Calculated properties

LuNi$_2$TaO$_6$ in R3 by HSE06 => θ$_D$ from the mean sound velocity 455.1 K
15R-SiC in R3m, -1.6% uniaxial strain along [1-100] by PBEsol => electron effective mass 0.35 m_e [expt.: unstrained SiC (15R, R3m): electron mass = 1 m_e]
Ba$_2$NdRuO$_6$ in Fm$\bar{3}$m by SOGGA11 (remark: doubtful) => ΔE$_f$ -1.98 eV/atom
ordered W$_{0.5}$Mo$_{0.5}$PSb in Cm, +2.4% biaxial strain in the (001) plane, other dimensions held by SCAN => DOS near E$_F$ (about ±0.2 eV) 0.210 states/eV per atom
PdPtTe4 in Pca21 by MACE-MPA-0 (machine-learned potential) => ΔE$_f$ -0.32 eV/atom
ZnGaNO in Pca2$_1$, +3% uniaxial strain along [100], other dimensions held by HSE06 => calculated bandgap energy 2.48 eV
Y$_3$ScO$_6$ in R3, +1.6% uniaxial strain along [0001] by HSE06 => cell volume per atom 13.8 Å³ per atom
Co$_7$Ni$_2$ in P$\bar{3}$1m by PBEsol => lowest ω$_{opt}$(Γ) (< 0 if imaginary) 133.2 1/cm
TiTa5Al2 in P-4m2 by vdW-DF2 => DOS near E$_F$ (about ±0.2 eV) 1.510 states/eV per atom
AuCuIn$_2$Sn$_4$ in P3m1 by BLYP (remark: doubtful: it includes the strain energy of another functional's geometry) => ΔE$_f$ 0.11 eV/atom
dicobalt germanide in Pnma, no spin by HSE06 => calculated bandgap energy 0.00 eV [expt.: Co2Ge (hexagonal, P63/mmc): band gap = 0 eV (metallic, no gap)]
ScV2B6 in P6/mmm by HSE12 => DOS near E$_F$ (about ±0.4 eV) 0.194 states/eV per atom, shear modulus (VRH average) 270.7 GPa, E$_{VRH}$ 611.1 GPa, elastic constant C$_{11}$ 699.8 GPa, elastic constant C$_{12}$ 85.30 GPa, elastic constant C$_{13}$ 110.3 GPa
gray arsenic in R$\bar{3}$m, +1.5% uniaxial strain along [11-20] by HSE06+D3(BJ) (remark: doubtful: the k-mesh, or the interpolation on it, may be too coarse) => DOS near E$_F$ (about ±0.2 eV) 0.036 states/eV per atom
AgInSb in I4mm by LDA => DOS near E$_F$ (about ±0.2 eV) 0.471 states/eV per atom, mean magnitude of the group velocity on the Fermi surface 7.981 10⁵ m/s
Ni5AgIn9 in P31m by r2SCAN => cell volume per atom 18.3 Å³ per atom
Sc$_4$PtAu$_2$Ga in R$\bar{3}$m by r2SCAN => B$_0$ 114 GPa
Hf$_5$MoCo$_4$ in P4/mmm, +4.5% shear strain between [100] and [001] by r²SCAN+rVV10 => total magnetic moment per atom 0.34 μB per atom
marcasite iridium pernitride by HSE06 => DOS near E$_F$ (about ±0.2 eV) 0.265 states/eV per atom
Ba$_3$GeTe$_4$ in P4/mmm by r2SCAN => strong-absorption edge at α = 10 × 10⁴ cm⁻¹ 1.383 eV, reflectivity at 589 nm 15.97 %, 589 nm refractive index 1.855, 589 nm extinction coefficient 0.824, 193 nm refractive index 1.707
CO2 in P42/mnm by HSE06+D3 (remark: doubtful: two programs disagree under rVV10) => hole effective mass (harmonic mean over directions) 3.472 m_e
rhombohedral selenium in R$\bar{3}$, at 3 GPa by HSE06+D3 => c 4.189 Å, theoretical density 5.440 g cm⁻³, ΔV/V -18.66 % [expt.: Se (rhombohedral Se6 (cyclohexaselenium), R-3) at ambient pressure: density = 4.71 g/cm³ (293 K, X-ray density, X-ray diffraction); Se (rhombohedral, R-3) at ambient pressure: a = 11.36, c = 4.43 Å]
Pd$_2$BiTe in P$\bar{6}$m2, +1.2% uniaxial strain along [1-100] by MACE-MPA-0 (machine-learned potential) => strain energy per atom 0.569 meV atom⁻¹, uniaxial tensile stress (negative in compression) 0.673 GPa
RaMgBiH in P3m1 by r2SCAN => theoretical density 6.713 g cm⁻³, average nearest-neighbour interatomic distance 2.382 Å, lattice parameter a 4.879 Å, c 5.523 Å, average Bi-site bond length (3 nearest neighbors) 2.878 Å
CaGa$_2$Se$_2$Te$_2$ in Cccm by r2SCAN => ΔE$_f$ -0.97 eV/atom
Mg$_2$InSbO$_6$ in R3, +2% uniaxial strain along [0001], other dimensions held by HSE06 => calculated direct band gap 4.013 eV, median of the optical transition energies 11.14 eV, strain energy per atom 3.571 meV atom⁻¹, uniaxial tensile stress (negative in compression) 5.403 GPa
zinc-blende magnesium selenide, +3% biaxial strain in the (001) plane by HSE06 => strong-absorption edge at α = 10 × 10⁴ cm⁻¹ 4.720 eV, reflectivity at 589 nm 13.16 %, 589 nm refractive index 2.139, 589 nm extinction coefficient 0.000, 193 nm refractive index 2.868, 193 nm extinction coefficient 1.699 [expt.: unstrained MgSe (rock salt, Fm-3m): refractive index = 2.44 (at 589 nm)]
PbHgSe2 in Amm2 by rev-vdW-DF2 => cell volume per atom 26.4 Å³ per atom
Sr$_3$In$_2$Cu$_2$O$_5$Se$_2$ in I4/mmm by r2SCAN => theoretical density 6.069 g cm⁻³, average nearest-neighbour interatomic distance 2.341 Å, lattice parameter a 4.168 Å, c 27.02 Å, average In-site bond length (5 nearest neighbors) 2.096 Å
Ba$_3$Fe$_2$CuO$_8$ in Pmmm by CHGNet 0.3.0 (machine-learned potential) => cell volume per atom 14.0 Å³ per atom
C$_2$H$_{18}$ZnN$_2$O$_{12}$S$_2$ in P$\bar{1}$, at 1 GPa by rVV10 (remark: doubtful) => hole effective mass (harmonic mean over directions) 4.702 m_e
Al$_2$CuInO$_5$ in P3m1 by TASK => DOS near E$_F$ (about ±0.2 eV) 0.418 states/eV per atom, near-E$_F$ spin polarization -63.33 %, largest atomic spin magnetic moment 0.111 μB
hafnium triselenide in P2$_1$/m, -1% biaxial strain in the (001) plane by TASK => calculated direct band gap 1.000 eV